{"compound": "CS2 (carbon disulphide)", "space_group": "P42/mnm", "method": "HSE06+D3", "remark": "doubtful", "directionally averaged hole effective mass (harmonic mean) [m_e]": 1.123}
{"compound": "Hf2NbVO8F2", "space_group": "Cm", "method": "r2SCAN", "remark": "doubtful", "directionally averaged hole effective mass (harmonic mean) [m_e]": 2.526}
{"compound": "C3H6CrN2O6", "space_group": "P21/m", "system": "-2.25% (001) biaxial strain", "method": "rVV10", "remark": "doubtful: the cell isn't fully relaxed", "directionally averaged hole effective mass (harmonic mean) [m_e]": 4.610, "energy difference ΔE with respect to the unstrained lattice [meV atom⁻¹]": 1.139, "direction-averaged in-plane stress σ_ip (positive for tension) [GPa]": -0.841}
{"compound": "Cu2GaAlS4", "space_group": "I-4", "method": "r2SCAN", "directionally averaged hole effective mass (harmonic mean) [m_e]": 0.666}
{"compound": "C6H2B2Cl2O4", "space_group": "P-1", "system": "under 2 GPa", "method": "r²SCAN+D4", "remark": "doubtful", "directionally averaged hole effective mass (harmonic mean) [m_e]": 1.483}
{"compound": "CH4N2Te", "space_group": "Pnma", "method": "mBJ", "directionally averaged hole effective mass (harmonic mean) [m_e]": 2.768}
{"compound": "MoCl6 (molybdenum chloride)", "space_group": "P-31m", "system": "under 1 GPa", "method": "r²SCAN+D3(BJ)", "remark": "doubtful", "directionally averaged hole effective mass (harmonic mean) [m_e]": 1.630}
{"compound": "PbH3BrClF", "space_group": "Pnma", "system": "under 1 GPa", "method": "r²SCAN+D3(BJ)", "directionally averaged hole effective mass (harmonic mean) [m_e]": 2.369}